Calculated properties

According to transition-state theory on RPBE with r2SCAN+rVV10's prefactor, a single iridium adatom at an A-type step, with its square microfacet, on Cu(111) (remark: the same calculation in r2SCAN+rVV10 missed its lab check on barriers; the adatom is metastable, as it's lower once it enters or rearranges the surface) has an on-terrace surface-diffusion hopping rate per path at 25 °C of 7.3e+09 s⁻¹, an on-terrace surface-diffusion hopping rate per path at 100 °C of 2.3e+10 s⁻¹ and an on-terrace surface-diffusion hopping rate per path at 250 °C of 8.2e+10 s⁻¹.
At the transition-state theory on r2SCAN+rVV10 with PBEsol's prefactor level, a single rhodium adatom at an A-type step, with its square microfacet, on Ru(0001) (remark: this method missed its lab check on barriers; the slab's magnetism may be an artefact) shows an on-terrace surface-diffusion hopping rate per path at 25 °C of 9200 s⁻¹, an on-terrace surface-diffusion hopping rate per path at 100 °C of 490000 s⁻¹, an on-terrace surface-diffusion hopping rate per path at 250 °C of 4.5e+07 s⁻¹ and an on-terrace surface-diffusion hopping rate per path at 400 °C of 5.5e+08 s⁻¹.
According to transition-state theory on RPBE with r2SCAN+rVV10's prefactor, a single Mo adatom at an W-substituted close-packed step of Mo(110), with every second edge atom replaced by W (remark: the same calculation in r2SCAN+rVV10 missed its lab check on barriers; the added element's arrangement is assumed) has an on-terrace surface-diffusion hopping rate per path at 25 °C of 27 s⁻¹, an on-terrace surface-diffusion hopping rate per path at 100 °C of 4100 s⁻¹, an on-terrace surface-diffusion hopping rate per path at 250 °C of 1.3e+06 s⁻¹ and an on-terrace surface-diffusion hopping rate per path at 400 °C of 3.1e+07 s⁻¹.
According to transition-state theory on RPBE with PBEsol's prefactor, Ir adatom at a close-packed Rh(100) step (remark: the same calculation in r2SCAN+rVV10 missed its lab check on barriers) has an on-terrace surface-diffusion hopping rate per path at 25 °C of 1.1e-07 s⁻¹, an on-terrace surface-diffusion hopping rate per path at 100 °C of 0.00080 s⁻¹, an on-terrace surface-diffusion hopping rate per path at 250 °C of 21 s⁻¹ and an on-terrace surface-diffusion hopping rate per path at 400 °C of 6000 s⁻¹.